Computed values

| Formula | Space group | Case | Method | Lowest Γ-point phonon frequency excluding acoustic modes (imaginary reported as negative) [cm⁻¹] |
|---|---|---|---|---|
| orthorhombic Mo2IrAg2Pt3 | Pmm2 | - | PBEsol | 56.55 |
| orthorhombic Co3Al2B2 | Cmmm | - | r2SCAN | 125.4 |
| orthorhombic Ba2LiAuIn4 | Amm2 | - | PET-OMat-S (machine-learned potential) | 45.69 |
| tetragonal Ni3FePt4 | P4/mmm | - | PBEsol | 56.94 |
| orthorhombic ordered Cs0.5K0.5NbO3 | Amm2 | - | SevenNet-l3i5 (machine-learned potential) | 115.5 |
| tetragonal La3Ga | P4/mmm | - | PET-OMat-S (machine-learned potential) | 57.31 |
| Hf8Ru3Pd | P4/mmm | - | r2SCAN | 33.87 |
| monoclinic C10H4Br2N4S4 | P21/c | at p = 4 GPa | rVV10 | 37.72 |